tetragonal ZrO<sub>2</sub>; WC (remark: doubtful: it includes the strain energy of another functional's geometry); E − E(Pca21) 8.24 meV atom⁻¹
HfO2 [P42/nmc]; PBE (remark: doubtful: it includes the strain energy of another functional's geometry); E − E(Pca21) 23.79 meV atom⁻¹